Simulation summary

AsGeSe [Pnna] by PBEsol+D3(BJ) (remark: doubtful: it includes the strain energy of another functional's geometry) => formation energy -0.1 eV per atom